| compound | symmetry | theory | modulus of rigidity (G) [GPa] | Young's modulus [GPa] |
|---|---|---|---|---|
| Cs5SnP3 | #14 | r2SCAN+rVV10 | 8 | 22 |
| Cs2Cd7SnSe10 | #15 | r2SCAN+rVV10 | 10 | 28 |
| KFePtO4 | #59 | r2SCAN+U | 34 | 90 |
| TiSnWO6 | #14 | r²SCAN | 64 | 163 |
| hR24-WB3 | #166 | r²SCAN | 254 | 595 |
| LiAgPbTe2 | P3m1 | r²SCAN | 17 | 46 |
| Zr3O2 | #38 | PBEsol | 84 | 215 |
| TiFeRuSi | P4/nmm | r²SCAN | 155 | 387 |
| YNi2ScO7 | #74 | r2SCAN+U | 128 | 321 |
| FeCo4Ni2CuB4 | Pm | r²SCAN | 119 | 307 |
| CuRe2O6 | Immm | r²SCAN | 106 | 274 |
| Mg2NbO2F3 | #31 | r²SCAN | 83 | 203 |
| GaAlO3 | #148 | r²SCAN | 127 | 325 |
| ErPdHg | P-62m | r²SCAN | 23 | 65 |
| ScTiS3 | R-3 | r²SCAN | 44 | 108 |
| KAuH3 | #127 | r2SCAN+rVV10 | 15 | 36 |
| ordered Hg0.75Zn0.25Au2O4 | #5 | r2SCAN+rVV10 | 42 | 113 |
| Zr4Pt2N | Fd-3m | r²SCAN | 77 | 203 |
| TaWC2 | #194 | r²SCAN | 170 | 440 |
| AlZr8N7 | P63/mmc | r²SCAN | 141 | 348 |
| Al3BS6 | #14 | r²SCAN | 12 | 32 |
| CaHf2N3 | #62 | r²SCAN | 162 | 386 |
| TaW4Si9P | #107 | r²SCAN | 183 | 430 |
| monoclinic CuNb2O6 | #14 | r2SCAN+U | 59 | 152 |
| wurtzite InN | #186 | r2SCAN+rVV10 | 56 | 148 |
| NiO2 | #62 | r²SCAN | 98 | 247 |
| Tc2Os3C | #187 | r²SCAN | 250 | 621 |
| GeSe | #198 | r²SCAN | 14 | 33 |
| MgSnBi2 | #122 | r²SCAN | 13.9 | 36.8 |
| Mg3Si(BO3)2(CO3)2 | #148 | r2SCAN+rVV10 | 96 | 238 |
| Ni3Be5 | #229 | r²SCAN | 88 | 227 |
| Ta2ReRh | Fm-3m | LDA | 68 | 188 |